Compound	Space group	System	Method	Remark	Net magnetic moment [μB per atom]
Cs4IrS4	C2/m	-1.5% uniaxial strain along [100]	revPBE0	not the ground state	0.33
Cu₃Sn₄GeO₈	Pm	at 3 GPa	HSE06	-	0.06
MnNi10	C2/m	+3.6% uniaxial strain along [010], other dimensions held	r2SCAN	-	0.95
FeSnAl	I4mm	keeping the FeGaAl lattice	HSE06	-	0.33
WFeRu₆	P4/mmm	sheared by +3.38% between the [001] and [110] axes	r2SCAN	not the ground state	0.00
HfCo₂Ni₂In₃	P-4m2	-	r2SCAN	-	0.40
GdZn2Ge2	I4/mmm	on the lattice of GdCu2Ge2	r2SCAN	-	1.42
Ca₃NiVO₆	R-3c	-	r2SCAN	-	0.27